First-principles data

r2SCAN+rVV10 run on Na₃TlBr₄ (Pm-3m) finished: V/N = 29.5 Å³/atom